First-principles data

According to PBEsol, SrPbTi2O6 (space group No. 121) has a cell volume per atom of 12 Å^3/atom.